Calculated properties

Crystal; System; Theory; Remark; Result
bare W(100) slab; one impact of a neutral 8 eV He atom, incident along the normal, on a line that passes 1.87 Å from W at the top and 1.94 Å from W at the top, slab at 0 K, depths below the host's highest atom, negative above it; r²SCAN molecular dynamics; one trajectory, not a mean; "potential energy change at 0.7 fs 0.08 eV; potential energy change at 4 fs 0.29 eV; potential energy change at 7.4 fs 0.81 eV; potential energy change at 11 fs 1.92 eV; potential energy change at 15.1 fs 3.83 eV; potential energy change at 21.1 fs 7.55 eV"
bare Si₀.₅Ge₀.₅(100)-p(2×2) with asymmetric dimers; one impact of a neutral 25 eV Ar atom, incident along the normal, on a line that passes 0.68 Å from Ge 4.4 Å below the top and 1.25 Å from Si 5.8 Å below the top, slab at 0 K, depths below the host's highest atom, negative above it; r²SCAN molecular dynamics; one trajectory, not a mean; "potential energy change at 425.2 fs 10.35 eV; potential energy change at 467.2 fs 9.97 eV"